Relaxed structures from a DFT study of these cases:
- an O vacancy with added 2 H near the interface of orthorhombic Hf0.5Zr0.5O2(100) on amorphous Al2O3
- an O vacancy near the interface of orthorhombic Hf0.5Zr0.5O2(100) on amorphous Al2O3

They can include metastable forms and reference structures, such as a clean host or a free molecule. Learned potentials proposed many of the starting structures, and made any amorphous part.

A periodic cell (Al54H2Hf25O180Zr25, charge +3, net moment 1 μB), relaxed in HSE06:
286
Lattice="11.3069 0 0 0.0483 11.343 0 0 0 24.4208" pbc="T T T"
O 6.199 1.577 0.098
O 7.099 3.952 0.075
O 3.617 8.168 0.104
O 7.526 8.666 0.087
O 4.481 10.761 0.077
O 1.396 3.379 0.182
O 4.691 4.479 0.219
O 8.625 6.096 0.167
O 10.063 10.075 0.377
O 8.931 2.169 0.451
O 11.128 6.454 0.516
O 1.789 10.981 0.524
Zr 6.398 11.09 0.92
Zr 4.134 6.369 1.032
Zr 1.896 1.616 1.132
Zr 8.856 4.247 1.138
Zr 11.082 8.317 1.211
Hf 5.524 3.029 1.45
Hf 1.065 5.053 1.406
Hf 3.225 9.723 1.439
Hf 9.848 0.613 1.533
Hf 7.535 7.206 1.482
O 3.762 1.81 1.817
O 8.139 10.946 1.961
O 10.63 4.043 2.077
O 1.509 8.61 2.074
O 5.902 6.195 2.229
O 9.429 7.923 2.415
O 0.388 1.142 2.49
O 2.774 5.646 2.519
O 5.056 10.217 2.46
O 7.281 3.415 2.565
O 6.039 1.21 2.699
O 3.825 8.004 2.729
O 1.602 3.398 2.792
O 8.343 5.668 2.788
O 10.534 10.289 2.861
O 0.357 6.407 3.105
O 7.073 8.547 3.09
O 2.621 10.949 3.111
O 9.369 1.779 3.193
O 4.856 3.95 3.206
Zr 4.316 0.642 3.691
Zr 8.762 9.659 3.669
Zr 11.118 2.892 3.757
Zr 6.559 5.132 3.833
Zr 2.081 7.429 3.763
Hf 7.531 1.847 4.047
Hf 3.045 4.09 4.092
Hf 9.855 6.378 4.051
Hf 5.296 8.654 4.058
Hf 0.777 10.897 4.078
O 3.163 2.03 4.638
O 7.715 11.12 4.635
O 9.99 4.348 4.669
O 5.418 6.62 4.7
O 0.933 8.864 4.663
O 0.128 1.285 5.124
O 2.386 5.833 5.13
O 9.194 8.111 5.086
O 4.666 10.393 5.115
O 6.913 3.54 5.175
O 5.781 1.301 5.357
O 1.281 3.559 5.41
O 8.065 5.841 5.372
O 3.528 8.127 5.385
O 10.359 10.377 5.442
O 8.827 2.045 5.817
O 4.318 4.316 5.832
O 11.096 6.586 5.822
O 6.601 8.869 5.795
O 2.064 11.099 5.834
Zr 6.489 10.901 6.345
Zr 1.913 1.789 6.371
Zr 8.722 4.09 6.363
Zr 4.194 6.369 6.371
Zr 10.979 8.638 6.373
Hf 9.953 0.621 6.699
Hf 5.46 2.88 6.693
Hf 0.933 5.157 6.698
Hf 7.744 7.44 6.676
Hf 3.232 9.707 6.713
O 6.049 6.297 7.243
O 3.742 1.749 7.303
O 10.536 4.032 7.321
O 1.498 8.601 7.325
O 8.286 10.838 7.322
O 0.415 1.129 7.745
O 7.221 3.43 7.743
O 2.693 5.683 7.729
O 9.491 7.968 7.769
O 5.02 10.217 7.796
O 6.107 1.165 8.011
O 1.551 3.406 8.048
O 8.42 5.691 7.982
O 3.864 7.977 8.022
O 10.614 10.21 8.049
O 9.367 1.802 8.47
O 4.866 4.015 8.459
O 0.35 6.316 8.49
O 7.145 8.541 8.464
O 2.66 10.824 8.498
Zr 6.591 5.18 8.926
Zr 4.346 0.606 8.996
Zr 11.039 2.91 9.019
Zr 2.08 7.421 8.979
Zr 8.815 9.719 9.05
Hf 7.549 1.874 9.345
Hf 3.054 4.014 9.289
Hf 9.84 6.402 9.324
Hf 0.789 10.855 9.277
Hf 5.345 8.634 9.366
O 5.354 6.564 9.797
O 3.154 2.002 9.908
O 9.979 4.4 10.013
O 0.934 8.832 9.969
O 7.735 11.213 9.97
O 0.137 1.237 10.313
O 6.967 3.619 10.32
O 2.406 5.738 10.27
O 9.309 8.117 10.444
O 7.966 5.942 10.548
O 4.723 10.372 10.497
O 5.72 1.371 10.687
O 1.256 3.548 10.75
O 3.53 8.088 10.729
O 10.339 10.436 10.673
O 6.781 8.927 11.026
O 8.871 2.127 11.121
O 4.327 4.21 11.184
O 2.068 10.987 11.169
O 11.133 6.644 11.286
Zr 1.867 1.64 11.483
Zr 4.17 6.209 11.474
Zr 8.493 4.191 11.557
Zr 11.053 8.738 11.635
Zr 6.521 10.903 11.666
Hf 1.019 5.199 11.911
Hf 10.005 0.746 12.032
Hf 7.834 7.466 11.954
Hf 3.339 9.658 12.054
Hf 5.307 2.709 12.222
O 5.801 6.889 12.379
O 10.434 4.319 12.745
O 8.449 10.849 12.668
O 3.385 1.999 12.752
O 2.538 6.188 12.763
O 1.478 8.648 12.84
O 0.378 1.7 12.888
O 7.068 3.417 12.96
O 8.315 5.75 13.122
O 6.082 0.936 13.178
O 9.477 8.21 13.23
O 5.217 9.82 13.153
H 10.06 5.056 13.266
O 10.916 10.386 13.291
O 9.459 2.06 13.821
O 1.388 3.989 13.78
O 2.81 10.592 13.828
Al 5.579 7.718 13.933
Al 11.023 2.988 13.964
Al 9.251 9.908 14
O 4.4 3.805 14.13
O 3.814 8.088 14.085
Al 2.865 2.951 14.157
Al 2.138 7.282 14.181
Al 1.186 9.989 14.234
Al 7.939 2.748 14.328
O 0.269 6.417 14.463
Al 6.458 0.274 14.768
Al 7.67 5.729 14.797
O 5.889 6.081 14.815
Al 10.151 7.445 14.819
Al 4.152 9.906 14.828
Al 4.429 5.152 15.227
O 7.874 10.409 15.169
O 2.724 5.822 15.339
H 6.768 9.202 15.268
O 7.128 1.713 15.432
O 8.154 4.134 15.405
Al 0.991 5.007 15.42
O 1.461 8.498 15.372
O 2.165 2.289 15.53
O 5.998 8.611 15.465
O 10.128 9.119 15.493
O 10.849 3.881 15.554
O 8.87 6.672 15.729
O 0.824 11.047 15.662
O 5.111 11.219 15.693
O 3.393 9.764 16.432
Al 1.633 1.018 16.509
Al 9.424 3.924 16.678
Al 11.173 9.976 16.671
Al 8.362 10.235 16.933
O 4.436 4.871 16.966
Al 2.27 8.604 16.991
Al 7.396 1.919 17.144
O 1.188 5.209 17.241
Al 6.288 8.08 17.194
O 9.137 2.272 17.286
O 6.722 6.381 17.441
Al 4.392 10.936 17.406
O 9.912 10.886 17.448
O 7.975 8.606 17.452
Al 2.932 5.612 17.576
O 7.358 0.208 17.663
O 2.813 0.571 17.741
O 6.498 3.196 17.736
Al 8.652 6.84 17.744
O 0.488 1.401 17.798
O 3.138 7.33 17.779
Al 5.954 4.795 17.904
O 0.843 9.194 17.9
O 5.372 9.347 17.924
O 9.129 5.057 17.977
O 10.408 7.169 18.239
Al 10.132 1.149 18.305
Al 0.23 5.83 18.615
O 5.109 0.288 18.902
Al 1.695 1.05 19.153
Al 0.108 8.316 19.343
Al 6.933 0.076 19.389
O 3.15 5.309 19.354
O 1.261 6.963 19.498
Al 5.032 9.181 19.627
O 5.896 4.875 19.661
O 8.043 6.752 19.709
O 10.225 2.132 19.808
O 1.727 2.803 19.763
O 10.899 4.728 19.826
Al 3.095 7.209 19.809
O 5.062 7.436 19.842
O 8.851 0.18 19.912
O 3.264 9.149 19.853
Al 9.094 5.098 20.012
O 0.564 11.176 19.985
O 9.873 8.874 20.15
O 6.844 1.598 20.3
O 4.491 2.793 20.337
O 8.132 3.682 20.311
Al 3.092 3.837 20.286
Al 6.356 6.395 20.339
O 6.443 10.022 20.326
O 2.833 0.483 20.427
Al 4.507 1.035 20.384
Al 0.139 3.183 20.433
Al 6.299 3.341 20.523
Al 8.624 1.965 20.628
Al 2.093 10.215 20.738
Al 10.285 10.572 20.655
O 0.861 8.922 20.984
Al 8.94 7.682 21.164
O 9.331 5.976 21.596
O 3.069 7.15 21.806
O 5.025 0.278 21.932
O 2.534 4.277 21.956
O 7.75 8.696 22.018
O 0.24 2.751 22.141
O 6.441 6.221 22.075
Al 6.341 10.283 22.086
O 6.268 3.482 22.313
O 8.754 2.038 22.391
Al 0.281 8.109 22.422
O 2.801 10.094 22.41
O 10.292 10.56 22.404
O 0.48 6.354 22.451
O 5.309 8.877 22.522
Al 2.136 5.891 22.644
Al 3.609 8.548 22.796
Al 1.81 2.97 22.937
O 9.873 7.982 22.904
Al 3.669 0.139 23.079
Al 6.596 7.76 23.093
Al 10.073 5.99 23.309
O 2.737 1.58 23.393
Al 7.345 2.465 23.443
Al 10.195 2.462 23.407
Al 6.062 4.957 23.409
Al 8.841 9.572 23.4
O 7.427 10.857 23.384
O 10.042 4.212 23.792
O 0.808 8.941 23.842
Al 0.232 10.677 23.818
O 11.125 1.093 24.244
O 5.917 6.671 24.323
O 2.415 5.818 24.375

A periodic cell (Al54H2Hf25O180Zr25, charge +2), relaxed in HSE06:
286
Lattice="11.3069 0 0 0.0483 11.343 0 0 0 24.4208" pbc="T T T"
O 6.209 1.589 0.109
O 7.105 3.963 0.081
O 3.621 8.175 0.114
O 7.525 8.679 0.101
O 4.484 10.773 0.093
O 1.393 3.39 0.19
O 4.697 4.488 0.23
O 8.625 6.109 0.173
O 10.067 10.081 0.387
O 8.948 2.184 0.469
O 11.131 6.462 0.521
O 1.797 10.99 0.529
Zr 6.407 11.1 0.934
Zr 4.141 6.379 1.044
Zr 1.905 1.63 1.141
Zr 8.863 4.259 1.147
Zr 11.09 8.32 1.221
Hf 1.07 5.066 1.416
Hf 9.857 0.622 1.544
Hf 5.534 3.039 1.462
Hf 7.543 7.218 1.496
Hf 3.235 9.73 1.452
O 3.77 1.824 1.824
O 8.148 10.959 1.968
O 10.636 4.053 2.087
O 1.522 8.613 2.074
O 5.913 6.2 2.24
O 9.437 7.932 2.421
O 0.399 1.151 2.498
O 2.784 5.652 2.521
O 5.069 10.223 2.469
O 7.294 3.421 2.575
O 6.047 1.221 2.712
O 3.841 8.01 2.736
O 1.61 3.408 2.8
O 8.352 5.678 2.801
O 10.545 10.3 2.867
O 0.365 6.418 3.105
O 7.086 8.556 3.104
O 2.633 10.957 3.118
O 9.381 1.783 3.208
O 4.87 3.961 3.216
Zr 4.33 0.645 3.707
Zr 8.779 9.667 3.688
Zr 11.128 2.902 3.773
Zr 6.574 5.136 3.85
Zr 2.095 7.435 3.772
Hf 7.543 1.853 4.067
Hf 3.059 4.093 4.103
Hf 9.867 6.381 4.067
Hf 5.311 8.658 4.073
Hf 0.788 10.907 4.089
O 3.18 2.033 4.646
O 7.718 11.124 4.639
O 10.005 4.354 4.686
O 5.444 6.627 4.714
O 0.94 8.873 4.657
O 0.141 1.292 5.134
O 2.401 5.833 5.117
O 9.204 8.114 5.091
O 4.682 10.398 5.122
O 6.927 3.546 5.19
O 5.795 1.308 5.376
O 1.298 3.556 5.415
O 8.081 5.844 5.394
O 3.54 8.133 5.381
O 10.364 10.385 5.44
O 8.838 2.049 5.83
O 4.336 4.313 5.845
O 11.116 6.594 5.816
O 6.612 8.87 5.816
O 2.082 11.104 5.841
Zr 1.941 1.794 6.389
Zr 8.725 4.094 6.4
Zr 4.208 6.372 6.385
Zr 10.991 8.644 6.375
Zr 6.495 10.908 6.368
Hf 9.973 0.633 6.709
Hf 5.477 2.883 6.728
Hf 0.939 5.154 6.702
Hf 7.742 7.433 6.706
Hf 3.251 9.708 6.724
O 3.763 1.74 7.328
O 10.549 4.016 7.335
O 6.055 6.296 7.277
O 1.514 8.613 7.309
O 8.302 10.845 7.318
O 0.44 1.13 7.749
O 2.696 5.689 7.689
O 7.235 3.426 7.766
O 9.501 7.975 7.769
O 5.034 10.216 7.802
O 6.127 1.159 8.035
O 1.586 3.4 8.048
O 8.422 5.685 8.014
O 3.886 7.967 7.997
O 10.639 10.219 8.032
O 9.384 1.788 8.493
O 4.884 4.006 8.492
O 0.353 6.315 8.463
O 7.158 8.539 8.502
O 2.682 10.81 8.518
Zr 4.38 0.578 9.033
Zr 11.088 2.883 9.03
Zr 6.583 5.185 9.004
Zr 2.095 7.401 8.955
Zr 8.847 9.74 9.035
Hf 3.078 3.981 9.335
Hf 9.856 6.419 9.334
Hf 0.813 10.825 9.29
Hf 7.566 1.874 9.39
Hf 5.352 8.575 9.391
O 5.329 6.553 9.858
O 0.901 8.8 9.936
O 3.194 1.964 9.953
O 7.71 11.159 9.987
O 10.115 4.418 10.065
O 2.422 5.724 10.196
O 0.161 1.203 10.315
O 7.02 3.623 10.337
O 9.27 8.162 10.433
O 4.736 10.331 10.537
O 8.053 5.928 10.57
O 3.458 8.077 10.648
O 5.741 1.355 10.718
O 1.291 3.473 10.71
O 10.347 10.433 10.657
O 8.871 2.086 11.141
O 6.68 8.81 11.135
O 11.027 6.657 11.239
O 2.067 10.919 11.22
O 4.321 4.232 11.251
Zr 1.874 1.568 11.518
Zr 8.582 4.188 11.648
Zr 3.913 6.253 11.567
Zr 11.06 8.741 11.629
Zr 6.533 10.857 11.7
Hf 0.668 5.014 11.864
Hf 7.932 7.455 11.947
Hf 10.013 0.716 12.055
Hf 3.375 9.553 12.111
Hf 5.288 2.705 12.242
O 5.915 6.599 12.351
O 8.463 10.755 12.639
O 10.364 4.126 12.711
O 2.189 5.992 12.659
O 3.388 1.955 12.785
O 1.448 8.605 12.829
O 0.382 1.643 12.908
H 6.154 5.829 12.891
O 7.071 3.392 12.976
O 8.239 5.765 13.139
O 6.088 0.863 13.205
O 9.524 8.181 13.223
O 5.224 9.702 13.228
O 3.808 7.63 13.336
O 10.94 10.363 13.294
H 7.209 8.113 13.719
O 1.323 3.899 13.844
O 9.436 1.945 13.874
Al 5.557 7.807 13.87
O 2.893 10.43 13.906
Al 10.961 2.965 13.967
Al 9.281 9.889 14.024
O 4.385 3.796 14.118
Al 2.065 7.143 14.062
Al 2.842 2.929 14.176
Al 7.943 2.717 14.347
Al 1.219 9.909 14.264
O 0.266 6.403 14.522
O 5.919 6.033 14.747
Al 6.51 0.243 14.811
Al 7.688 5.698 14.832
Al 10.144 7.391 14.808
Al 4.25 9.948 15.022
Al 4.436 5.152 15.211
O 7.963 10.473 15.168
O 2.736 5.796 15.267
O 1.684 8.419 15.308
O 8.154 4.104 15.426
Al 0.962 4.965 15.411
O 7.085 1.734 15.457
O 5.309 8.482 15.484
O 10.222 9.062 15.465
O 2.25 2.203 15.564
O 10.828 3.836 15.608
O 8.858 6.664 15.742
O 0.839 10.994 15.676
O 5.169 11.269 15.795
Al 1.65 0.969 16.544
O 3.297 9.935 16.538
Al 9.408 3.912 16.711
Al 11.13 9.987 16.69
Al 8.279 10.246 16.923
O 4.42 4.882 16.954
Al 6.126 8.121 17.029
Al 2.293 8.622 16.98
Al 7.357 1.937 17.164
O 1.195 5.229 17.229
O 9.1 2.269 17.336
O 7.859 8.604 17.335
O 6.655 6.419 17.403
O 9.851 10.855 17.461
Al 4.383 11.011 17.494
Al 2.931 5.632 17.574
O 7.322 0.23 17.693
Al 8.568 6.872 17.715
O 2.824 0.673 17.835
O 0.454 1.339 17.806
O 6.465 3.212 17.776
O 3.154 7.351 17.785
Al 5.936 4.824 17.9
O 0.822 9.165 17.867
O 5.359 9.403 17.942
O 9.053 5.074 17.982
O 10.358 7.172 18.25
Al 10.091 1.124 18.332
Al 0.219 5.855 18.591
O 5.103 0.33 18.977
Al 1.667 1.08 19.188
Al 0.085 8.324 19.331
Al 6.918 0.103 19.42
O 3.143 5.33 19.355
O 1.249 6.98 19.482
Al 5.036 9.193 19.631
O 5.886 4.9 19.663
O 8.007 6.789 19.704
O 10.23 2.148 19.821
O 1.708 2.836 19.769
O 10.881 4.749 19.794
Al 3.087 7.234 19.806
O 8.863 0.204 19.907
O 5.031 7.455 19.874
O 3.26 9.179 19.867
Al 9.074 5.131 19.975
O 0.554 11.176 20.002
O 9.857 8.894 20.149
O 6.859 1.621 20.333
O 8.131 3.71 20.321
Al 3.082 3.861 20.288
Al 6.335 6.42 20.343
O 6.445 10.036 20.348
Al 4.468 1.064 20.437
O 4.481 2.819 20.363
Al 0.123 3.221 20.439
O 2.795 0.519 20.493
Al 6.299 3.363 20.519
Al 8.63 1.998 20.638
Al 10.278 10.581 20.667
Al 2.081 10.226 20.755
O 0.849 8.924 20.984
Al 8.923 7.698 21.154
O 9.328 5.996 21.576
O 3.053 7.166 21.815
O 5.015 0.294 21.962
O 2.53 4.292 21.963
O 7.748 8.707 22.033
O 0.235 2.777 22.147
O 6.435 6.238 22.082
Al 6.331 10.298 22.104
O 6.268 3.502 22.316
O 8.756 2.055 22.404
Al 0.276 8.114 22.424
O 2.792 10.097 22.428
O 10.284 10.566 22.415
O 0.473 6.357 22.454
O 5.306 8.89 22.542
Al 2.132 5.903 22.654
Al 3.606 8.555 22.806
Al 1.806 2.983 22.944
O 9.87 7.987 22.911
Al 3.652 0.143 23.102
Al 6.595 7.772 23.105
Al 10.064 6.004 23.303
O 2.735 1.595 23.408
Al 7.338 2.482 23.441
Al 10.196 2.476 23.419
Al 6.064 4.972 23.417
Al 8.841 9.579 23.41
O 7.427 10.867 23.396
O 10.036 4.228 23.794
O 0.806 8.946 23.845
Al 0.233 10.682 23.827
O 11.13 1.099 24.246
O 5.922 6.68 24.333
O 2.418 5.829 24.383

A periodic cell (Al54H2Hf25O180Zr25, charge +2), relaxed in HSE06:
286
Lattice="11.3069 0 0 0.0483 11.343 0 0 0 24.4208" pbc="T T T"
O 6.211 1.587 0.104
O 7.109 3.96 0.069
O 3.621 8.174 0.116
O 7.524 8.681 0.104
O 4.482 10.776 0.092
O 1.394 3.388 0.183
O 4.7 4.489 0.23
O 8.628 6.107 0.171
O 10.071 10.076 0.389
O 8.959 2.182 0.472
O 11.134 6.457 0.522
O 1.798 10.985 0.529
Zr 6.412 11.095 0.923
Zr 4.145 6.378 1.044
Zr 1.912 1.627 1.132
Zr 8.868 4.254 1.141
Zr 11.098 8.315 1.216
Hf 1.076 5.063 1.412
Hf 9.864 0.621 1.54
Hf 5.539 3.038 1.459
Hf 7.547 7.215 1.493
Hf 3.239 9.731 1.452
O 3.775 1.823 1.821
O 8.151 10.962 1.967
O 10.645 4.051 2.08
O 1.525 8.615 2.078
O 5.917 6.204 2.242
O 9.446 7.932 2.423
O 0.408 1.151 2.492
O 2.791 5.654 2.523
O 5.076 10.223 2.467
O 7.301 3.422 2.564
O 6.052 1.223 2.711
O 3.844 8.013 2.743
O 1.622 3.408 2.796
O 8.362 5.678 2.797
O 10.548 10.304 2.875
O 0.375 6.42 3.107
O 7.093 8.558 3.1
O 2.64 10.959 3.119
O 9.392 1.788 3.202
O 4.878 3.963 3.213
Zr 4.336 0.648 3.705
Zr 8.781 9.668 3.682
Zr 11.143 2.899 3.763
Zr 6.584 5.139 3.847
Zr 2.101 7.438 3.776
Hf 7.555 1.855 4.055
Hf 3.068 4.099 4.101
Hf 9.876 6.392 4.062
Hf 5.317 8.665 4.072
Hf 0.796 10.908 4.091
O 3.195 2.041 4.647
O 7.735 11.131 4.639
O 10.022 4.36 4.671
O 5.461 6.635 4.718
O 0.958 8.877 4.668
O 0.159 1.298 5.13
O 2.42 5.842 5.126
O 9.219 8.123 5.093
O 4.693 10.405 5.124
O 6.944 3.546 5.176
O 5.81 1.31 5.373
O 1.313 3.569 5.415
O 8.095 5.849 5.383
O 3.558 8.138 5.396
O 10.39 10.388 5.456
O 8.863 2.052 5.817
O 4.354 4.324 5.839
O 11.129 6.597 5.821
O 6.631 8.883 5.802
O 2.097 11.113 5.841
Zr 1.946 1.808 6.391
Zr 8.771 4.092 6.366
Zr 4.229 6.378 6.388
Zr 11.009 8.647 6.391
Zr 6.521 10.917 6.363
Hf 9.989 0.637 6.717
Hf 5.484 2.884 6.711
Hf 0.965 5.166 6.714
Hf 7.762 7.449 6.692
Hf 3.253 9.721 6.726
O 3.773 1.755 7.321
O 10.581 4.016 7.327
O 6.082 6.3 7.282
O 1.535 8.621 7.325
O 8.316 10.868 7.324
O 0.457 1.139 7.749
O 7.26 3.427 7.731
O 2.724 5.702 7.707
O 9.509 7.98 7.773
O 5.048 10.234 7.808
O 6.133 1.179 8.036
O 8.483 5.671 7.979
O 3.92 7.969 8.026
O 1.612 3.416 8.058
O 10.644 10.221 8.051
O 9.404 1.81 8.488
O 4.911 4.028 8.483
O 0.379 6.327 8.477
O 7.162 8.577 8.455
O 2.696 10.825 8.52
Zr 6.695 5.118 8.919
Zr 4.381 0.626 9.037
Zr 11.11 2.896 9.034
Zr 2.126 7.409 8.99
Zr 8.844 9.738 9.057
Hf 9.881 6.431 9.35
Hf 0.826 10.824 9.302
Hf 7.595 1.862 9.392
Hf 3.109 4.014 9.352
Hf 5.363 8.708 9.354
O 5.455 6.579 9.853
O 3.199 1.993 9.958
O 0.929 8.805 9.962
O 7.726 11.192 9.98
O 10.127 4.433 10.078
O 2.466 5.75 10.224
O 0.17 1.21 10.309
O 7.051 3.621 10.306
O 9.28 8.156 10.435
O 8.029 5.942 10.536
O 4.73 10.373 10.513
O 5.744 1.381 10.73
O 1.293 3.491 10.717
O 3.528 8.058 10.678
O 10.353 10.436 10.668
H 5.856 6.664 10.771
O 6.754 8.898 11.029
O 8.882 2.092 11.145
O 11.036 6.656 11.244
O 2.076 10.933 11.22
O 4.324 4.241 11.261
Zr 1.871 1.577 11.522
Zr 11.043 8.742 11.646
Zr 8.558 4.207 11.651
Zr 3.875 6.238 11.71
Zr 6.526 10.881 11.702
Hf 0.629 4.998 11.884
Hf 7.875 7.46 11.968
Hf 10.006 0.718 12.063
Hf 3.368 9.549 12.116
O 5.832 6.798 12.241
Hf 5.275 2.72 12.275
O 8.453 10.771 12.642
O 10.338 4.11 12.725
O 2.145 5.983 12.708
O 3.375 1.956 12.798
O 1.429 8.606 12.838
O 0.378 1.644 12.909
O 7.082 3.369 12.966
O 8.244 5.768 13.105
O 6.07 0.869 13.222
O 9.505 8.188 13.222
O 5.202 9.704 13.165
O 10.925 10.362 13.305
O 3.744 7.633 13.427
H 7.207 8.117 13.727
Al 5.545 7.731 13.831
O 9.434 1.92 13.893
O 1.299 3.892 13.858
O 2.883 10.421 13.912
Al 10.945 2.951 13.982
Al 9.261 9.893 14.027
O 4.355 3.807 14.116
Al 2.02 7.149 14.106
Al 2.821 2.927 14.188
Al 7.94 2.703 14.348
Al 1.206 9.912 14.269
O 0.232 6.4 14.543
O 5.882 6.046 14.735
Al 6.495 0.248 14.822
Al 7.637 5.69 14.771
Al 10.103 7.389 14.813
Al 4.252 9.923 15.007
Al 4.421 5.163 15.21
O 7.948 10.485 15.17
O 2.704 5.788 15.302
O 1.622 8.427 15.332
O 8.127 4.109 15.404
Al 0.931 4.958 15.426
O 5.342 8.492 15.44
O 7.064 1.742 15.465
O 10.181 9.06 15.478
O 2.238 2.202 15.577
O 10.801 3.83 15.613
O 8.806 6.651 15.72
O 0.821 10.995 15.68
O 5.15 11.26 15.789
Al 1.639 0.962 16.547
O 3.294 9.908 16.524
Al 9.37 3.924 16.699
Al 11.114 9.978 16.689
Al 8.274 10.246 16.92
O 4.409 4.877 16.951
Al 6.125 8.122 16.997
Al 2.27 8.623 16.99
Al 7.338 1.937 17.172
O 1.168 5.214 17.239
O 9.081 2.276 17.329
O 7.854 8.604 17.329
O 6.632 6.426 17.411
O 9.843 10.862 17.464
Al 4.37 10.992 17.483
Al 2.909 5.625 17.556
O 7.314 0.228 17.694
Al 8.543 6.868 17.701
O 2.808 0.645 17.834
O 0.449 1.348 17.807
O 6.451 3.213 17.79
O 3.126 7.343 17.785
Al 5.92 4.829 17.899
O 0.804 9.17 17.879
O 5.349 9.387 17.926
O 9.022 5.074 17.98
O 10.339 7.166 18.245
Al 10.084 1.137 18.311
Al 0.198 5.849 18.594
O 5.09 0.309 18.971
Al 1.657 1.072 19.19
O 3.124 5.323 19.344
Al 0.068 8.319 19.332
Al 6.91 0.089 19.421
O 1.227 6.973 19.488
Al 5.021 9.185 19.615
O 5.869 4.901 19.664
O 7.99 6.788 19.708
O 10.211 2.133 19.816
O 1.693 2.828 19.769
O 10.857 4.737 19.79
Al 3.07 7.226 19.796
O 8.834 0.19 19.929
O 5.008 7.451 19.879
O 3.243 9.176 19.853
Al 9.052 5.127 19.971
O 0.545 11.175 20.008
O 9.845 8.89 20.15
O 6.837 1.613 20.329
O 8.115 3.701 20.319
Al 3.069 3.856 20.279
Al 6.317 6.421 20.341
O 6.43 10.019 20.342
Al 4.463 1.056 20.428
O 4.467 2.812 20.352
Al 0.104 3.21 20.431
O 2.789 0.515 20.494
Al 6.282 3.359 20.506
Al 8.61 1.985 20.636
Al 10.265 10.579 20.666
Al 2.072 10.221 20.751
O 0.839 8.921 20.983
Al 8.91 7.693 21.147
O 9.317 5.993 21.573
O 3.042 7.163 21.815
O 5.012 0.288 21.957
O 2.523 4.286 21.959
O 7.744 8.706 22.035
O 0.224 2.768 22.141
O 6.425 6.239 22.081
Al 6.326 10.289 22.097
O 6.25 3.501 22.307
O 8.744 2.051 22.402
Al 0.271 8.107 22.42
O 2.788 10.091 22.425
O 10.278 10.559 22.416
O 0.467 6.35 22.455
O 5.301 8.886 22.549
Al 2.127 5.896 22.652
Al 3.599 8.548 22.805
Al 1.797 2.975 22.934
O 9.866 7.981 22.912
Al 3.65 0.137 23.095
Al 6.591 7.771 23.105
Al 10.059 6 23.295
O 2.731 1.589 23.403
Al 7.321 2.484 23.423
Al 10.189 2.47 23.415
Al 6.061 4.971 23.411
Al 8.842 9.575 23.407
O 7.422 10.863 23.392
O 10.033 4.224 23.786
O 0.806 8.94 23.841
Al 0.233 10.676 23.823
O 11.131 1.093 24.239
O 5.927 6.678 24.337
O 2.422 5.826 24.381
